Calculated properties

Zn5S2SeTe2 (I-4m2)
functional: HISS
electron effective mass: 0.17 m₀

InAl5P2As4 (P1)
functional: r²SCAN
remark: doubtful
electron effective mass: 0.33 m₀

Ag2SnS2Se (Cmc21)
functional: r2SCAN+D3(BJ)
electron effective mass: 0.09 m₀

ZrSn4S10 (C2/m), sheet, 2 layers
functional: HISS
remark: doubtful
electron effective mass: 0.98 m₀